LAK on r2SCAN geometries run on amorphous InGaZnO4 generated with a cooling rate of 3 K/ps, O atom (bonded to 3 In and 1 Zn at 1.95 to 2.45 Å), non-defective cell, melt-quench realization 2 (remark: such values missed their lab check; a learned potential made the glass) finished: ¹⁷O quadrupolar coupling constant C_Q = -2.64 MHz